DFT results

InGa$_2$AlO$_6$ in Cm, monoclinic, neutral oxygen vacancy (VO) (next to 1 Ga and 2 In), 30 atoms per supercell, pure elements as reference by WC => E$_{form}$ 1.9 eV
NbMoW$_2$S$_3$Se$_5$ in Pm, monoclinic by PBE+D3(BJ) => W–neighbour distance averaged over the 6 closest atoms 2.488 Å, Mo–neighbour distance averaged over the 6 closest atoms 2.493 Å